rev-vdW-DF2 run on substitutional Pt at a site 2.5 Å below the Mo(111) surface (remark: this method missed its lab check on pure metals) finished: substitutional energy of Pt at the Mo site (μ_Pt and μ_Mo from the pure solids) = 0.50 eV, ΔE_seg (this site minus the equivalent site at 5.2 Å depth) = 0.01 eV